We ran r2SCAN on Mg3In2Si3O12 (Ia-3d) and found that its net magnetic moment μ is 0.00 μ_B/atom.

When orthorhombic FeGaGe$_{2}$ (Cmcm) is calculated with r2SCAN, the Fermi-level spin polarization magnitude is 29 %.

When the A15 Nb$_{3}$Te (110) surface is calculated with r2SCAN, the surface formation energy is 1.59 J/m².

We ran r2SCAN on tetragonal Fe$_{3}$H (P-4m2) and found that its net magnetic moment μ is 1.97 μ_B/atom.